Calculated properties

At the r2SCAN level, magnesium in an interstitial position in ferroelectric orthorhombic hafnia shows a QTAIM charge of the Mg atom with the defect in the +2 charge state of 1.72 e and a QTAIM charge of the Mg atom with the defect in the 0 charge state of 1.72 e.

According to PBEsol (partly with r2SCAN force constants) + T-matrix and Boltzmann transport, Mg on Al's site in wurtzite AlN (P63mc) (charge -1, no free-carrier scattering, 1e20 defects/cm³, averaged over directions) (remark: the same calculation in r2SCAN missed its lab check on dopants that give free carriers) has a κ_lat at room temperature with the defects modeled as pure mass disorder of 310 W/(m K).

At the rev-vdW-DF2//r2SCAN+rVV10 level, the etch step *Ga + *OH + HI(g) → *Ga-I + H2O(g) (HI turning OH into H2O) on GaAs(110), with one OH on each top Ga and one H on each top As (A = 1.35 nm² per surface cell) (remark: not checked against measurements; the surface is metastable, as it has a lower form) shows an E_rxn, isolated reactants to isolated products of -0.98 eV, an energy change from the separated reactants to the products as adsorbed, desorption not included of -1.47 eV and a desorption energy of the gaseous reaction product of 0.48 eV.

According to ωB97M-V/SMD//B3LYP-D4 with no outer waters, [WO2(H2PO4)(OH)(H2O)2] in aqueous solution (distorted octahedral, singlet, ligand bound by 1 phosphoryl O, protonated at phosphoryl O ×2; ligand, in any protonation state: phosphate) has an E_HOMO of -10.955 eV, a lowest virtual orbital energy εL (possibly a diffuse state) of 0.556 eV, a ΔG_solv (implicit solvent) of -237.2 kJ/mol and a dipole moment μ of 19.78 D.

At the rev-vdW-DF2//r2SCAN+rVV10 level, the reaction HBr(g) → HBr(surface, split or whole) on rearranged form of bare β-Ga2O3(010), after adsorbing 2.9 HBr per nm² (1.37 nm² cell) (remark: not checked against measurements) shows an average reaction energy from zero to this coverage of -2.27 eV and an average reaction energy from 0.7 per nm² to this coverage of -2.28 eV.

According to LDA, polar orthorhombic (Pca21) HfO2 with Al on 6.25% of the cation sites and Ta on 6.25% of the cation sites ((001) film at 0% biaxial strain, one quasi-random Hf28Al2Ta2O64 cell, single domain, axis 1 the long one and 3 along the polarization as counted from fluorite) (remark: not checked against measurements) has an effective piezoelectric coefficient d33,f of a clamped film along the film normal of -3.83 pm/V.

At the r2SCAN level, an O atom (bonded to 2 Ga and 1 Zn; 2.87 Å from the defect) at interstitial H (charge -1; as a hydroxyl; nearest metals Zn at 2.5 Å, Zn at 2.5 Å, Zn at 2.5 Å, Ga at 3.2 Å and Ga at 3.2 Å) in a-In–Ga–Zn–O with cation ratio In:Ga:Zn = 1:2:1 (remark: not checked against measurements; a learned potential made the glass; metals trap two of the electrons, and in HSE06 such forms are almost never as stable as charge +1; includes a lasting rearrangement of the glass; without the cell's charged background, about 0.2 eV higher per unit of positive charge; with the core hole its sign may differ) shows an O 1s BE shift (initial state only) vs. mean O BE of the defect-free film of -0.14 eV and an initial-state O 1s core-level binding energy shift relative to the same atom in the defect-free structure of -0.14 eV.

At the r2SCAN-D4//ωB97X-D3(BJ) level, the gas-phase dissociation SiH3(CH2SiMe3) → SiH2(CH2SiMe3) + H (remark: not checked against measurements) shows a BDE at 0 K of 3.69 eV.